Simulation summary

Zn2CdSe3 in Cc | r²SCAN+rVV10 | CB effective mass m_e* at 4° from the a* direction 0.12 m_0 | b-axis electron effective mass 0.12 m_0 | effective electron mass at 4° to the c direction 0.12 m_0
GaPd2Zr2Sb in I-42d | DFT (r2SCAN) | electron effective mass in the ab plane 0.62 m_0 | electron effective mass along c 0.84 m_0
Pu2Na3SbTe6 in C2/m | r²SCAN+rVV10 | m_e* along a 5.7 m_0 | b-axis electron effective mass 27 m_0
CdNa2F4 in Pbam | DFT (r2SCAN) | electron effective mass along c 0.53 m_0 | b-axis electron effective mass 0.57 m_0 | m_e* along a 0.60 m_0